DFT results

With DFT (r2SCAN), we obtain for the (112̄0) surface of LuScO₃ (R3̄) a surface energy per unit area of 1.50 J m-2.

Calculations on BaCaLa₂O₂F₆ (Pmma) with hybrid DFT (HSE06) yield a theoretical direct band gap of 6.23 eV.